1. FeRh2S4 (I4_1/amd): LDA DOS within ~0.4 eV of EF 0.606 states/eV per atom
2. Hf2Zr3Ti5Zn10 (I4mm): HSE06 (remark: doubtful: it includes the strain energy of another functional's geometry) enthalpy of formation -0.2 eV atom⁻¹